First-principles data

zincblende SiGe, Pt_Si, an ordered alloy, charge +1, spin 1/2, about C3v symmetry, nucleus: Pt with 4 Ge at 2.42 to 2.43 Å, part of the defect and with the most spin by HSE06 hybrid DFT (remark: transition-metal guests' couplings missed their lab check; sensitive to the k-mesh; much of the isotropic part may be the PAW potential's error; the orbital term is left out, and may be large) → isotropic hyperfine interaction a_iso with platinum-195 -254 MHz